{"compound": "BaMn2VO8As", "space_group": "I-42d", "method": "r2SCAN+U", "shear modulus [GPa]": 40, "tensile modulus [GPa]": 105}
{"compound": "LaAsO", "space_group": "Cmcm", "system": "gap: HSE06", "method": "Meep, on r2SCAN", "mask-induced best-focus difference between two pitches [nm]": 5.5, "photomask dense-line image contrast [%]": 97.3}
{"compound": "AuCs2PO4", "space_group": "C2/m", "method": "r²SCAN", "ε_inf": 3.03, "frequency of the softest optical mode at the Brillouin-zone center [cm-1]": 38, "highest zone-centre vibrational frequency including the LO shift [cm-1]": 1139}
{"compound": "(2 0 -1)-oriented Sc4SbI5 surface", "space_group": "C2/m", "method": "GGA-PBEsol", "surface energy per unit area [J/m²]": 0.23}
{"compound": "NiSc4N4H", "space_group": "I4/mmm", "method": "r²SCAN", "remark": "the magnetic order is undecided", "magnetic moment per atom [Bohr magnetons per atom]": 0.10}
{"compound": "rock-salt BaO", "system": "temperature: 600", "method": "Boltzmann equation in the hybrid HSE06", "average fractional linewidth Γ/ω at T = 600 K from the HSE06 phonon BTE [%]": 28.20}
{"compound": "cubic Al3Ti", "method": "r²SCAN", "ρ(300 K) for 8 nm × 8 nm wire (r2SCAN, SOC-corrected where applicable) [uOhm cm]": 22.6, "electron Drude lifetime τD at T = 300 K from r2SCAN, with spin–orbit correction if any [fs]": 12.5, "phonon-limited resistivity at 77 K from the Ziman formula (r2SCAN, including any spin-orbit correction) [uOhm cm]": 0.86, "Drude plasma frequency from r2SCAN, SOC-corrected where applicable [eV]": 6.02, "d ln ρe-ph/dT at T = 300 K (r2SCAN, SOC-corrected where applicable) [% per K]": 0.408, "ρ_max/ρ_min over directions (r2SCAN, SOC-corrected where applicable)": 1.00}
{"compound": "(10-12)-oriented ScBC surface", "space_group": "P6_3/mmc", "method": "r²SCAN", "surface energy per unit area [J/m²]": 1.94}
{"compound": "BiSr4AsO", "space_group": "I4mm", "method": "r2SCAN+rVV10", "κph,a (300 K, r2SCAN BTE) [W m⁻¹ K⁻¹]": 2.08, "b-axis lattice thermal conductivity at 300 K from the Boltzmann transport equation with r2SCAN [W m⁻¹ K⁻¹]": 2.08, "lattice contribution to the c-axis thermal conductivity at 300 K from Boltzmann transport theory at the r2SCAN level [W m⁻¹ K⁻¹]": 1.53, "phonon mean free path at which the normalized cumulative κL reaches 0.5 (BTE with r2SCAN, T = 300 K) [nm]": 22.7, "isotope-pure κph at T = 300 K, averaged over directions (BTE, r2SCAN) [W m⁻¹ K⁻¹]": 1.90, "τ_4ph⁻¹/τ_tot⁻¹ for heat-carrying modes (r2SCAN-BTE, T = 300 K) [%]": 10.7}
{"compound": "Sn2Zn2CdRb2Sb6", "space_group": "I-42m", "system": "temperature: 300", "method": "r²SCAN", "highest principal lattice thermal conductivity (LTC) at 300 K from an r2SCAN phonon BTE calculation [W m⁻¹ K⁻¹]": 0.96, "isotope-pure κph at T = 300 K, averaged over directions (BTE, r2SCAN) [W m⁻¹ K⁻¹]": 0.97, "τ_4ph⁻¹/τ_tot⁻¹ for heat-carrying modes (r2SCAN-BTE, T = 300 K) [%]": 8.0, "phonon mean free path at which the normalized cumulative κL reaches 0.5 (BTE with r2SCAN, T = 300 K) [nm]": 39.0, "κph,a (300 K, r2SCAN BTE) [W m⁻¹ K⁻¹]": 0.96, "b-axis lattice thermal conductivity at 300 K from the Boltzmann transport equation with r2SCAN [W m⁻¹ K⁻¹]": 0.96}
{"compound": "Sn2Ru7ReSc6", "space_group": "R-3m", "method": "r²SCAN", "calculated band-gap energy [eV]": 0.00}
{"compound": "Al3Mg", "space_group": "P3m1", "method": "r2SCAN with the coupling to phonons", "r2SCAN electronic specific heat coefficient γ, including any spin-orbit correction [mJ/(mol K²)]": 4.81}
{"compound": "Mg3MoO6", "space_group": "R3", "method": "HSE", "ε_inf": 3.92, "frequency of the softest optical mode at the Brillouin-zone center [cm-1]": 201, "highest zone-centre vibrational frequency including the LO shift [cm-1]": 844}
{"compound": "triclinic perovskite NiBiO3", "system": "element: O", "method": "harmonic phonons (r2SCAN+U, with PBEsol+U's Born charges)", "single-axis r.m.s. atomic displacement √⟨u²⟩ of O at T = 0 K (r2SCAN with Hubbard U) [Å]": 0.0557, "single-axis r.m.s. atomic displacement √⟨u²⟩ of O at T = 298 K (r2SCAN with Hubbard U) [Å]": 0.08}
{"compound": "Al4ScC4", "space_group": "P-3m1", "method": "r²SCAN", "density ρ [g/cm³]": 3.16, "ΔE vs. competing phases [meV per atom]": 154, "cohesive energy per atom [eV per atom]": 5.70, "DOS at the Fermi level [per eV per atom]": 0.34}
{"compound": "Sn4La8O3", "space_group": "P4mm", "method": "r²SCAN", "K0 [GPa]": 61}